First-principles data

Au (Fm3̄m, #225), diffusion of interstitial H, without tunneling correction
functional: r²SCAN + harmonic transition-state theory
remark: this method missed its lab check on activation energies
log10 of the diffusion coefficient in m²/s at 100 °C: -8.3
log10 of the diffusion coefficient in m²/s at 400 °C: -7.6
log10 of the diffusion coefficient in m²/s at 800 °C: -7.4
diffusion activation energy Q (from the slope of the Arrhenius plot at 400 °C): 0.10 eV
log10 of the diffusion pre-exponential factor D0 (m²/s) at 400 °C: -6.9

HF adsorbed on zinc-blende ZnS(110), with one H2S for each top Zn, a third of them split into SH and H, coverage 0.82 per nm², intact
functional: r²SCAN+rVV10
remark: not checked against measurements; the surface is metastable, as it has a lower form
adsorption energy, negative when adsorption is favourable: -0.56 eV

ZnInGaO₄ (R3m, #160), Bi-for-Zn substitution
functional: DD-RSH-CAM + a hydrogenic model with r²SCAN's band mass
remark: spin-orbit coupling matters here, and is left out; the host's gap may be too wide
(0/1+) defect level above the top of the valence band: 4.44 eV
(0/1+) defect level below the bottom of the conduction band: 0.03 eV

He–Zn pair (neutral atoms, isolated), lowest electronic state found, head-on collision, vs. center-of-mass energy
functional: scalar-relativistic r²SCAN
remark: not checked against measurements
classical turning point at 1 eV: 1.811 Å
classical turning point at 3 eV: 1.399 Å
classical turning point at 10 eV: 1.052 Å
classical turning point at 30 eV: 0.802 Å
classical turning point at 100 eV: 0.555 Å
classical turning point at 300 eV: 0.3697 Å

boron interstitial at the coincident-site interface joining the tetragonal polymorph of WSi₂(110) to the Ti-terminated TiN(111) face, most stable interstitial site, one solute atom per 0.71 nm², matched at 4:9 surface cells, rotated by 0.2°, TiN strained by 1.2% and 0.4%
functional: r²SCAN
remark: not checked against measurements; an idealized interface, with no sites tried inside the TiN
E_segr vs interstitial solute in bulk WSi₂ (<0 = bound): -2.59 eV

gaseous P(CF3)3⁻, doublet, anion of: tris(trifluoromethyl)phosphine
functional: ωB97X-D3(BJ)
shortest P–C bond length (central atom to ligand): 1.886 Å
longest center-to-ligand P–C distance: 2.021 Å
C-P-C bond angle (min.): 90 °
largest angle subtended at P by two C atoms: 146 °

Al(111)/wz-AlN(0001)/Al(111) heterostructure under short-circuit conditions, 8 cation planes thick, fcc Al strained to fit the film, abrupt single-domain model, polarized from bottom to top, with one N moved from the film's outermost layer into the electrode at the top interface, one per 58 Å², neutral cell
functional: LDA on r²SCAN+rVV10 geometries
remark: not checked against measurements; an electrode reconstructed
reaction energy for nitrogen transfer from the film into the electrode: 3.29 eV

pristine W(110), bis(cyclopentadienyl)cobalt adsorbed, surface cell area 1.13 nm², p = 10 Pa
functional: transition-state theory on rev-vdW-DF2//r²SCAN+rVV10
remark: this method missed its lab check on desorption; the adsorbed molecule has a nearly broken bond
log10 θeq of the intact molecule at 250 °C, neglecting reactions: 0.0